DFT results

According to LAK on r2SCAN geometries, an O atom (bonded to 1 In and 2 Ga; to 1 In and 3 Ga without the defect; 1.88 Å from the defect) at an O vacancy (charge +2; the missing O was bonded to 1 In and 2 Ga; nearest metals Ga at 2.0 Å, Ga at 2.3 Å, In at 2.5 Å, Ga at 2.9 Å and Ga at 3.1 Å) in non-crystalline In-Ga oxide of metal composition In:Ga = 1:2 (remark: such values missed their lab check; a learned potential made the glass) has a ¹⁷O C_Q of 5.01 MHz. At the HSE06 on r2SCAN geometries level, an O atom (bonded to 2 In, 1 Ga and 1 Zn; 3.65 Å from the defect) at interstitial H (charge +1; as a hydroxyl; nearest metals In at 2.5 Å, In at 2.7 Å, In at 2.8 Å, Zn at 2.9 Å and Zn at 3.1 Å) in amorphous In-Ga-Zn oxide (In:Ga:Zn = 2:1:3) (remark: such values missed their lab check; a learned potential made the glass) shows a ¹⁷O C_Q of 1.43 MHz. At the LAK on r2SCAN geometries level, an O atom (bonded to 2 In and 1 Zn; 2.86 Å from the defect) at an O vacancy holding one H (charge -1; as H on metal; the missing O was bonded to 3 In; nearest metals In at 1.8 Å, In at 2.3 Å, In at 2.5 Å, Zn at 2.9 Å and Ga at 3.0 Å) in amorphous In-Ga-Zn oxide (In:Ga:Zn = 2:3:1) (remark: such values missed their lab check; a learned potential made the glass; metals trap two of the electrons, and in HSE06 such forms are almost never as stable as charge +1) shows a ¹⁷O C_Q of 5.84 MHz. At the r²SCAN level, an O atom (bonded to 1 In and 2 Zn; 2.79 Å from the defect) at an O vacancy (charge 0; the missing O was bonded to 2 In and 2 Zn; nearest metals In at 1.5 Å, In at 2.0 Å, Zn at 2.5 Å, Zn at 2.9 Å and Zn at 3.0 Å) in non-crystalline In-Zn oxide of metal composition In:Zn = 1:3 (remark: such values missed their lab check; a learned potential made the glass; includes a lasting rearrangement of the glass) shows a ¹⁷O C_Q of 3.48 MHz and an EFG asymmetry parameter η of 0.79. At the LAK on r2SCAN geometries level, an O atom (bonded to 3 In at 2.08 to 2.10 Å) in amorphous phase of In-Ga-Zn-O with 3:2:1 cation stoichiometry (quenched structure 5, no defects) (remark: such values missed their lab check; a learned potential made the glass) shows a ¹⁷O C_Q of 4.19 MHz. According to LAK on r2SCAN geometries, an O atom (bonded to 2 Ga and 1 Zn at 1.85 to 2.10 Å) in amorphous phase of In-Ga-Zn-O with 1:3:6 cation stoichiometry (quenched structure 8, no defects) (remark: such values missed their lab check; a learned potential made the glass; the sign means little, as η is near 1) has a ¹⁷O C_Q of 5.29 MHz. According to LAK on r2SCAN geometries, an O atom (bonded to 3 Ga at 1.80 to 2.01 Å) in non-crystalline In-Ga oxide of metal composition In:Ga = 1:5 (quenched structure 7, no defects) (remark: such values missed their lab check; a learned potential made the glass) has a ¹⁷O C_Q of 5.39 MHz. According to HSE06 on r2SCAN geometries, an O atom (bonded to 4 In; 3.19 Å from the defect) at interstitial H (charge -1; as a hydroxyl; nearest metals In at 2.5 Å, In at 2.6 Å, In at 2.7 Å, In at 2.8 Å and In at 2.9 Å) in amorphous In2O3 (remark: such values missed their lab check; a learned potential made the glass; it may ionize in a larger cell; metals trap two of the electrons, and in HSE06 such forms are almost never as stable as charge +1; includes a lasting rearrangement of the glass) has a ¹⁷O C_Q of 1.30 MHz. At the r2SCAN with semicore states level, an O atom (bonded to 4 In at 2.11 to 2.49 Å) (the higher in coupling of 2 such) in non-crystalline In-Zn oxide of metal composition In:Zn = 5:1 (quenched structure 5, no defects) (remark: such values missed their lab check; a learned potential made the glass) shows a ¹⁷O C_Q of 2.94 MHz. According to HSE06 on r2SCAN geometries, an O atom (bonded to 3 In and 1 Ga; 3.80 Å from the defect) at an O vacancy (charge 0; the missing O was bonded to 2 In and 1 Ga; nearest metals In at 1.5 Å, In at 2.0 Å, Ga at 2.1 Å, Ga at 3.2 Å and Zn at 3.4 Å) in amorphous phase of In-Ga-Zn-O with 2:1:2 cation stoichiometry (remark: such values missed their lab check; a learned potential made the glass) has a ¹⁷O C_Q of 1.47 MHz. At the HSE06 on r2SCAN geometries level, an O atom (bonded to 1 In and 2 Ga; 2.57 Å from the defect) at an O vacancy holding one H (charge -1; as H on metal; the missing O was bonded to 3 In and 1 Ga; nearest metals In at 1.6 Å, Ga at 1.7 Å, In at 2.4 Å, In at 2.4 Å and Ga at 3.6 Å) in amorphous In-Ga oxide (In:Ga = 1:1) (remark: such values missed their lab check; a learned potential made the glass; metals trap two of the electrons, and in HSE06 such forms are almost never as stable as charge +1) shows a ¹⁷O C_Q of 4.26 MHz. At the r²SCAN level, an O atom (bonded to 3 Ga; 3.36 Å from the defect) at an O vacancy holding one H (charge -1; as H on metal; the missing O was bonded to 3 Ga; nearest metals Ga at 1.8 Å, Ga at 1.8 Å, Ga at 1.9 Å, Zn at 3.6 Å and Ga at 3.6 Å) in non-crystalline Ga-Zn oxide of metal composition Ga:Zn = 5:1 (remark: such values missed their lab check; a learned potential made the glass; metals trap two of the electrons) shows a ¹⁷O C_Q of 5.55 MHz and an EFG asymmetry parameter η of 0.45. According to r²SCAN, an O atom (bonded to 4 Zn; 2.66 Å from the defect) at an O vacancy with one H 2.1 Å away (charge -1; as H on metal; the missing O was bonded to 1 Ga and 2 Zn; the metals nearest to the vacant site are Ga at 1.4 Å, Zn at 1.7 Å, Zn at 1.7 Å, Zn at 2.9 Å and Ga at 3.2 Å) in non-crystalline Ga-Zn oxide of metal composition Ga:Zn = 1:5 (remark: such values missed their lab check; a learned potential made the glass; metals trap two of the electrons, and in HSE06 such forms are almost never as stable as charge +1) has a ¹⁷O C_Q of -1.88 MHz and an EFG asymmetry parameter η of 0.52. According to LAK on r2SCAN geometries, an O atom (bonded to 2 In, 1 Ga and 1 Zn; to 3 In and 1 Ga without the defect; 3.86 Å from the defect) at interstitial H (charge -1; as a hydroxyl; nearest metals Zn at 2.5 Å, In at 2.6 Å, In at 2.8 Å, In at 2.9 Å and In at 3.3 Å) in amorphous phase of In-Ga-Zn-O with 10:1:1 cation stoichiometry (remark: such values missed their lab check; a learned potential made the glass; it may ionize in a larger cell; metals trap two of the electrons, and in HSE06 such forms are almost never as stable as charge +1) has a ¹⁷O C_Q of 3.45 MHz. According to HSE06 on r2SCAN geometries, an O atom (bonded to 1 Ga and 3 Zn; 3.57 Å from the defect) at interstitial H (charge +1; as a hydroxyl; nearest metals Zn at 2.3 Å, Ga at 2.6 Å, Ga at 2.7 Å, In at 2.9 Å and Zn at 2.9 Å) in amorphous In-Ga-Zn oxide (In:Ga:Zn = 1:1:4) (remark: such values missed their lab check; a learned potential made the glass; the sign means little, as η is near 1) has a ¹⁷O C_Q of 3.53 MHz. According to LAK on r2SCAN geometries, an O atom (bonded to 1 In and 2 Ga; 3.21 Å from the defect) at an O vacancy (charge 0; the missing O was bonded to 1 In and 2 Zn; nearest metals Zn at 1.7 Å, Zn at 1.8 Å, In at 1.8 Å, In at 3.2 Å and Ga at 3.5 Å) in amorphous phase of In-Ga-Zn-O with 3:1:2 cation stoichiometry (remark: such values missed their lab check; a learned potential made the glass) has a ¹⁷O C_Q of 4.85 MHz. At the LAK on r2SCAN geometries level, an O atom (bonded to 2 In and 1 Ga; 3.19 Å from the defect) at an O vacancy (charge +2; the missing O was bonded to 1 In and 2 Ga; nearest metals Ga at 2.1 Å, Ga at 2.2 Å, In at 2.3 Å, Ga at 3.2 Å and In at 3.5 Å) in non-crystalline In-Ga oxide of metal composition In:Ga = 2:1 (remark: such values missed their lab check; a learned potential made the glass) shows a ¹⁷O C_Q of 4.17 MHz. At the LAK on r2SCAN geometries level, an O atom (bonded to 2 Ga and 1 Zn at 1.82 to 1.92 Å) in non-crystalline Ga-Zn oxide of metal composition Ga:Zn = 1:1 (quenched structure 3, no defects) (remark: such values missed their lab check; a learned potential made the glass) shows a ¹⁷O C_Q of 5.13 MHz. According to HSE06 on r2SCAN geometries, an O atom (of a hydroxyl; neighbours In at 2.19 Å (which has 5 O), In at 2.21 Å (6 O); H at 0.972 Å; 0.97 Å from the defect) at interstitial H (charge +1; as a hydroxyl; nearest metals In at 2.4 Å, In at 2.6 Å, Ga at 2.8 Å, In at 2.8 Å and In at 3.0 Å) in amorphous In-Ga oxide (In:Ga = 3:1) (remark: such values missed their lab check; a learned potential made the glass; includes a lasting rearrangement of the glass) has a ¹⁷O C_Q of -5.45 MHz and an EFG asymmetry parameter η of 0.64. At the HSE06 on r2SCAN geometries level, an O atom (bonded to 3 In and 1 Zn; 3.17 Å from the defect) at interstitial H (charge +1; as a hydroxyl; nearest metals In at 2.6 Å, Zn at 2.6 Å, In at 2.7 Å, In at 2.7 Å and In at 3.0 Å) in non-crystalline In-Zn oxide of metal composition In:Zn = 2:1 (remark: such values missed their lab check; a learned potential made the glass; includes a lasting rearrangement of the glass) shows a ¹⁷O C_Q of 2.59 MHz. According to r2SCAN with semicore states, an O atom (bonded to 3 Ga at 1.88 to 1.93 Å) in non-crystalline Ga-Zn oxide of metal composition Ga:Zn = 2:1 (quenched structure 7, no defects) (remark: such values missed their lab check; a learned potential made the glass) has a ¹⁷O C_Q of 5.47 MHz. At the LAK on r2SCAN geometries level, an O atom (bonded to 3 Ga; 2.55 Å from the defect) at an O vacancy (charge +2; the missing O was bonded to 3 Ga; nearest metals Ga at 2.4 Å, Ga at 2.5 Å, Ga at 2.7 Å, Ga at 3.1 Å and Ga at 3.7 Å) in amorphous Ga2O3 (remark: such values missed their lab check; a learned potential made the glass; includes a lasting rearrangement of the glass) shows a ¹⁷O C_Q of 6.32 MHz. According to LAK on r2SCAN geometries, an O atom (bonded to 4 Zn; 3.45 Å from the defect) at interstitial H (charge -1; as H on metal; nearest metals Ga at 1.6 Å, Zn at 2.9 Å, Zn at 3.1 Å, Ga at 3.2 Å and Zn at 3.4 Å) in non-crystalline Ga-Zn oxide of metal composition Ga:Zn = 1:2 (remark: such values missed their lab check; a learned potential made the glass; usually not the lowest form at this charge) has a ¹⁷O C_Q of -1.40 MHz. At the LAK on r2SCAN geometries level, an O atom (bonded to 1 In and 2 Ga; 2.75 Å from the defect) at an O vacancy with one H 2.2 Å away (charge -1; as H on metal; the missing O was bonded to 1 In, 1 Ga and 1 Zn; the metals nearest to the vacant site are In at 1.6 Å, Ga at 1.7 Å, Zn at 2.5 Å, Zn at 2.7 Å and Ga at 3.7 Å) in amorphous InGaZnO4 (remark: such values missed their lab check; a learned potential made the glass; metals trap two of the electrons, and in HSE06 such forms are almost never as stable as charge +1) shows a ¹⁷O C_Q of 4.52 MHz. At the HSE06 on r2SCAN geometries level, an O atom (neighbours Ga at 1.88 Å (which has 3 O), In at 2.05 Å (5 O), In at 2.18 Å (6 O); 2.96 Å from the defect) at an O vacancy (charge 0; the missing O was bonded to 1 In, 1 Ga and 1 Zn; nearest metals Ga at 1.4 Å, Zn at 1.6 Å, In at 2.1 Å, Zn at 3.3 Å and Zn at 3.4 Å) in amorphous phase of In-Ga-Zn-O with 5:1:3 cation stoichiometry (remark: such values missed their lab check; a learned potential made the glass) shows a ¹⁷O C_Q of 5.33 MHz and an EFG asymmetry parameter η of 0.48. According to r²SCAN, an O atom (bonded to 5 Zn; 2.77 Å from the defect) at an O vacancy holding one H (charge +1; as H on metal; the missing O was bonded to 4 Zn; nearest metals Zn at 1.8 Å, Zn at 1.8 Å, Zn at 2.0 Å, Zn at 2.4 Å and Zn at 3.1 Å) in amorphous In-Zn oxide (In:Zn = 1:2) (remark: such values missed their lab check; a learned potential made the glass) has a ¹⁷O C_Q of -1.54 MHz and an EFG asymmetry parameter η of 0.51. According to r2SCAN with semicore states, an O atom (bonded to 2 Ga and 1 Zn at 1.83 to 1.99 Å) in amorphous phase of In-Ga-Zn-O with 1:3:2 cation stoichiometry (quenched structure 8, no defects) (remark: such values missed their lab check; a learned potential made the glass) has a ¹⁷O C_Q of 5.12 MHz. At the r²SCAN level, an O atom (bonded to 1 Ga and 2 Zn; 3.99 Å from the defect) at an O vacancy (charge 0; the missing O was bonded to 1 In, 1 Ga and 1 Zn; nearest metals Ga at 1.6 Å, Zn at 1.8 Å, In at 2.5 Å, Zn at 3.2 Å and Ga at 3.3 Å) in amorphous phase of In-Ga-Zn-O with 1:2:1 cation stoichiometry (remark: such values missed their lab check; a learned potential made the glass) shows a ¹⁷O C_Q of 5.23 MHz and an EFG asymmetry parameter η of 0.15.